First-principles data

Q: What does GGA-PBEsol give for PbSi4C (Imm2) (remark: without LO-TO splitting)?
A: The ω_max(Γ) is 653 cm-1.